LaFeTeO$_{6}$ (P$\bar{3}$1c, trigonal)
functional: DFT-HSE06
calculated lowest direct bandgap: 3.86 eV
ρ: 5.71 g cm⁻³
energy above the convex hull of competing phases: -35 meV/atom

hafnium triselenide (HfSe$_{3}$) (P2$_{1}$/m, monoclinic)
functional: an optimally tuned hybrid (PBE-based, with a spin-orbit correction)
calculated difference between the minimum direct gap and the fundamental gap with the optimally tuned hybrid functional: 0.40 eV

Al48TiGe11O96 (C2/m)
functional: DFT-r2SCAN
E$_{f}$: -2.98 eV atom⁻¹

AlCr$_{4}$Te$_{8}$ (F$\bar{4}$3m, cubic)
functional: DFT-HSE06
calculated energy band gap: 0.00 eV

Ba$_{2}$Sr$_{6}$Ag (Fm$\bar{3}$m, cubic)
functional: r²SCAN+rVV10
shear modulus: 6 GPa
E: 15 GPa

Lu$_{2}$NiAg (P4/mmm, tetragonal)
functional: DFT-r2SCAN
ρ: 10.83 g cm⁻³
energy above the convex hull of competing phases: 18 meV/atom
cohesive energy E$_{c}$: 4.41 eV atom⁻¹
density of states at the Fermi energy: 0.62 per eV per atom

LiMgAlSe3 (Cm)
functional: DD-r²SCANH with spin-orbit coupling
calculated energy band gap: 3.96 eV

Pd$_{8}$SiSe$_{15}$O$_{40}$ (P1, triclinic)
functional: HSE06+D3
calculated SOC-corrected band gap: 2.84 eV
ρ: 4.93 g cm⁻³
energy above the convex hull of competing phases: 54 meV/atom

(10$\bar{1}$2) BaAg$_{2}$ surface (P6/mmm, hexagonal)
functional: DFT-r2SCAN
E$_{surf}$: 0.63 J/m²

Ca$_{2}$Hf$_{3}$O$_{8}$ (C2/m, monoclinic), Fe$_{i}$
functional: r²SCAN, against HSE06's band edges
donor ionisation energy (E$_{C}$ − E$_{D}$): 1.00 eV
acceptor charge transition level referenced to the VBM: 5.28 eV
deepest defect transition level, from the nearer of the VBM and CBM: 2.02 eV

(01$\bar{1}$1) anti-CdI2-type tantalum hemicarbide surface
functional: DFT-r2SCAN
remark: on (01−11), next to Ta
H$_{2}$ dissociation barrier relative to the adsorbed molecule at the r2SCAN level: 0.08 eV
E$_{ads}$(dissociated H$_{2}$, adjacent fragments, r2SCAN): -0.81 eV
E$_{TS}$ for H$_{2}$ dissociation in r2SCAN: -0.18 eV

La2YAs2 (P4/mbm)
functional: DFT-r2SCAN
V/N: 27.5 Å^3/atom

NaGaSi$_{2}$O$_{6}$ (C2/c, monoclinic)
functional: DFT-HSE06
calculated energy band gap: 6.41 eV

V$_{3}$MoO$_{6}$ (R32, rhombohedral)
functional: DFT-r2SCAN
remark: the magnetic order is undecided
maximum local magnetic moment: 1.51 μ_B
spontaneous magnetization: 0.45 T

Ge$_{2}$N$_{3}$H (Cmc2$_{1}$, orthorhombic)
functional: r²SCAN+rVV10
E$_{f}$: -0.24 eV atom⁻¹

Tl3Te2 (P-3m1), (01-11) surface
functional: DFT-r2SCAN
E$_{surf}$: 0.13 J/m²

Gd$_{2}$RuCd (P4/mmm, tetragonal)
functional: DFT-r2SCAN
maximum local magnetic moment: 7.16 μ_B
spontaneous magnetization: 1.80 T
absolute value of the spin polarization at E$_{F}$: 9 %

Sm2Fe4Co13 (C2/m)
functional: DFT-r2SCAN
ρ: 8.65 g cm⁻³
energy above the convex hull of competing phases: 42 meV/atom
density of states at the Fermi energy: 0.68 per eV per atom

(001) VW surface (Cmmm, orthorhombic)
functional: DFT-r2SCAN
E$_{surf}$: 3.16 J/m²

(11$\bar{2}$1) WCo$_{3}$ surface (P$\bar{6}$m2, hexagonal)
functional: DFT-r2SCAN
E$_{surf}$: 2.19 J/m²

beta'-Mo$_{9}$O$_{26}$
functional: r²SCAN+U
E$_{f}$: -1.92 eV atom⁻¹
observed: Mo9O26 (phase not stated): formation enthalpy = -6585.8 kJ/mol, or -1.9502 eV/atom (298 K)

copper thiocyanate (CuSCN) (P6$_{3}$mc, hexagonal)
functional: DFT-r2SCAN
splitting between the lowest and next conduction bands at the conduction band minimum: 0.85 eV
minimum VB1–VB2 splitting over states near the VBM: 0.00 eV
smallest principal effective mass of holes: 0.78 mₑ
largest principal effective mass of holes: 1.29 mₑ
energy separation between the VBM and the opposite-spin valence band edge: 0.00 eV
separation ΔE between the top valence band and the next lower band at the hole band edge: 0.00 eV

Y$_{12}$Co$_{5}$Ga (Immm, orthorhombic)
functional: DFT-r2SCAN
E$_{f}$: -0.15 eV atom⁻¹

(100) Sr$_{3}$AgO$_{4}$ surface (Pm$\bar{3}$m, cubic)
functional: DFT-r2SCAN
E$_{surf}$: 0.58 J/m²